Calculated properties

[anisotropic Eliashberg theory in PBEsol] Bi3Te4 in R-3m: anisotropic Eliashberg Tc = 1.6 K
[anisotropic Eliashberg theory in PBEsol] Nb4SiC3 in P63/mmc: anisotropic Eliashberg Tc = 7.2 K
[anisotropic Eliashberg theory in PBEsol] ZrNb3C4 in R-3m: anisotropic Eliashberg Tc = 9.6 K
[anisotropic Eliashberg theory in PBEsol] La2ZnBi4 in P-4m2: anisotropic Eliashberg Tc = 0.0 K
[anisotropic Eliashberg theory in PBEsol] TiNb3C4 in Cmmm: anisotropic Eliashberg Tc = 7.4 K
[anisotropic Eliashberg theory in PBEsol] MoCoB2 in Pnma: anisotropic Eliashberg Tc = 4.2 K
[anisotropic Eliashberg theory in PBEsol] HfTcB2 in Pnma: anisotropic Eliashberg Tc = 0.6 K
[anisotropic Eliashberg theory in PBEsol] CoIn3 in P42/mnm: anisotropic Eliashberg Tc = 0.0 K